[hybrid DFT (HSE06)] C (Fd-3m, No. 227), Mg_C–S_C pair, charge -1, spin 1/2, about Cs symmetry, nucleus: C with 4 C at 1.53 to 1.55 Å, 2.52 Å from the atom with the most spin, mean of 2 alike (remark: this charge is never the stable one; probably depends on the cell's size): isotropic ¹³C hyperfine coupling constant = 25.3 MHz, axial component b of the carbon-13 hyperfine tensor (A∥ = a + 2b) = 0.58 MHz, site spin magnetisation (Voronoi-cell integration) = 0.019 electrons, l = 0 projected spin population in the atom's PAW sphere = 0.003 electrons, atomic p spin population ρ_p (PAW sphere) = 0.002 electrons
[DD-PBE0 on HSE06 geometries] 3C-SiC (F-43m, No. 216), P_Si–Va_C pair, 3C polytype, charge 0, spin 1/2, about Cs symmetry, nucleus: C with 4 Si at 1.88 to 1.91 Å, 4.79 Å from the atom with the most spin, mean of 2 alike: isotropic ¹³C hyperfine coupling constant = 34.4 MHz, axial component b of the carbon-13 hyperfine tensor (A∥ = a + 2b) = 2.79 MHz, site spin magnetisation (Voronoi-cell integration) = 0.033 electrons